First-principles data

According to LDA+SOC, NaLiLaScTe₄ (space group #10) has a hole effective mass mh* harmonically averaged over directions of 0.331 mₑ. According to r²SCAN+rVV10, Cs2PbF6 (space group P-3m1) (remark: doubtful) has a hole effective mass mh* harmonically averaged over directions of 6.969 mₑ. According to DFT (LDA), Zn₃STe₂ (space group #186) (remark: doubtful: the gap is so narrow that the bands may be inverted) has a hole effective mass mh* harmonically averaged over directions of 0.212 mₑ. At the DFT (r2SCAN) level, Li₂SrSe₂ (space group #164) shows a hole effective mass mh* harmonically averaged over directions of 0.562 mₑ. At the GAM level, KAg3SnSe4 (space group P-43m) shows a hole effective mass mh* harmonically averaged over directions of 0.923 mₑ, a modulus of rigidity (Hill average) of 2.37 GPa, a Hill-averaged Young's modulus of 6.78 GPa, a single-crystal elastic constant C11 of 21.15 GPa and a single-crystal elastic constant C12 of 13.01 GPa. According to DFT (r2SCAN), CsClF2 (space group Pnnm) has a hole effective mass mh* harmonically averaged over directions of 4.323 mₑ. At the r²SCAN+D3(BJ)-ATM level, Fr₅CuO₂S (space group #123) (remark: doubtful) shows a hole effective mass mh* harmonically averaged over directions of 2.277 mₑ. At the AM05 level, MgHgZn₂S₄ (space group #156) shows a hole effective mass mh* harmonically averaged over directions of 0.429 mₑ. According to rVV10, Pb4Te2BrCl3 (space group Cm) has a hole effective mass mh* harmonically averaged over directions of 0.872 mₑ, a modulus of rigidity (Hill average) of 11.44 GPa, a Hill-averaged Young's modulus of 29.71 GPa, a highest Γ-point phonon frequency of the simulation cell of 163.5 cm-1, a ΔH_mix relative to Pb₂TeBr₂ (R3̄m) and Pb₂TeCl₂ (R3̄m) of 1.543 meV per atom and a Poisson's ratio (Hill) of 0.298. At the mBEEF level, In₃Ga₂AlAs₆ (space group #21) shows a hole effective mass mh* harmonically averaged over directions of 0.096 mₑ. At the DFT (LDA) level, SrCaHf₂N₄ (space group #99) shows a hole effective mass mh* harmonically averaged over directions of 0.535 mₑ. According to DFT (PBEsol), BeZn2SeTe2 (space group P3m1) has a hole effective mass mh* harmonically averaged over directions of 0.238 mₑ, a modulus of rigidity (Hill average) of 29.50 GPa, a Hill-averaged Young's modulus of 75.74 GPa, a single-crystal elastic constant C11 of 101.8 GPa and a single-crystal elastic constant C12 of 37.00 GPa. According to rVV10, Al₂InGaTe₂SeS (space group #8) has a hole effective mass mh* harmonically averaged over directions of 0.307 mₑ, a modulus of rigidity (Hill average) of 12.89 GPa, a Hill-averaged Young's modulus of 33.21 GPa, a highest Γ-point phonon frequency of the simulation cell of 352.2 cm-1, a ΔH_mix relative to In₃GaTe₂SeS (Cm) and Al₃GaTe₂SeS (Cm) of -8.178 meV per atom and a Poisson's ratio (Hill) of 0.288. At the DFT (PBEsol) level, Mg₃Cd₃Se₅Te (space group #156) shows a hole effective mass mh* harmonically averaged over directions of 0.301 mₑ, a modulus of rigidity (Hill average) of 14.26 GPa, a Hill-averaged Young's modulus of 38.85 GPa, a single-crystal elastic constant C11 of 67.93 GPa and a single-crystal elastic constant C12 of 40.16 GPa. According to DFT (PBEsol), LuAgSSe (space group #166) has a hole effective mass mh* harmonically averaged over directions of 0.928 mₑ. According to DFT (r2SCAN), BaSrCa₂Bi₂O (space group #107) has a hole effective mass mh* harmonically averaged over directions of 0.233 mₑ. At the PBEsol+D3(BJ) level, CdMg₃SeTe₃ (space group #38) shows a hole effective mass mh* harmonically averaged over directions of 0.388 mₑ, a modulus of rigidity (Hill average) of 11.94 GPa, a Hill-averaged Young's modulus of 32.79 GPa, a Poisson's ratio (Hill) of 0.373 and a speed of sound (longitudinal, polycrystalline) of 3.665 km s⁻¹. According to DFT (LDA), thallium indium disulfide (TlInS₂) (space group #160) has a hole effective mass mh* harmonically averaged over directions of 0.335 mₑ. According to r²SCAN-L, ZrSn₃S₃Se₅ (space group #156) has a hole effective mass mh* harmonically averaged over directions of 0.675 mₑ. At the r²SCAN+D3(BJ)-ATM level, BaIn2O4 (space group I41/amd) (remark: doubtful) shows a hole effective mass mh* harmonically averaged over directions of 4.417 mₑ. According to rMS-RPBEl, KAlSe₂O₈ (space group #12) (remark: doubtful) has a hole effective mass mh* harmonically averaged over directions of 2.641 mₑ. According to DFT (r2SCAN), ZnCdAs2O7 (space group Cc) has a hole effective mass mh* harmonically averaged over directions of 1.506 mₑ and a highest Γ-point phonon frequency of the simulation cell of 952.1 cm-1. At the AM05 level, B₂ClBr₅ (space group #6) (remark: doubtful) shows a hole effective mass mh* harmonically averaged over directions of 3.010 mₑ. According to TASK, GaAlAsSb (space group #156) has a hole effective mass mh* harmonically averaged over directions of 0.191 mₑ. At the HISS level, Cd₅STe₂Se₂ (space group #1) shows a hole effective mass mh* harmonically averaged over directions of 0.334 mₑ, a highest Γ-point phonon frequency of the simulation cell of 264.4 cm-1 and a ΔH_mix relative to Cd₅STe₄ (I4̄) and Cd₅SSe₄ (I4̄) of 7.084 meV per atom. According to DFT (r2SCAN), magnesium tungsten oxide (MgWO₄) (space group #88) (remark: doubtful) has a hole effective mass mh* harmonically averaged over directions of 1.850 mₑ. At the hybrid DFT (HSE06) level, MgGa₂Se₂Te₂ (space group #5) shows a hole effective mass mh* harmonically averaged over directions of 0.346 mₑ. At the rVV10 level, Au₂Tl₂I₃Br₅ (space group #1) (remark: doubtful) shows a hole effective mass mh* harmonically averaged over directions of 1.233 mₑ. At the TM level, Rb₂LuGaBr₅Cl (space group #1) (remark: doubtful) shows a hole effective mass mh* harmonically averaged over directions of 0.779 mₑ. According to DFT (r2SCAN), YTaN₂O (space group #46) has a hole effective mass mh* harmonically averaged over directions of 1.481 mₑ. At the DFT (PBEsol) level, PbV2O6 (space group P-31m) (remark: doubtful: the gap is so narrow that the bands may be inverted) shows a hole effective mass mh* harmonically averaged over directions of 0.606 mₑ. According to rVV10, InAlSSe (space group Pm) has a hole effective mass mh* harmonically averaged over directions of 0.288 mₑ, a modulus of rigidity (Hill average) of 15.90 GPa, a Hill-averaged Young's modulus of 40.81 GPa, a highest Γ-point phonon frequency of the simulation cell of 422.2 cm-1 and a Poisson's ratio (Hill) of 0.283.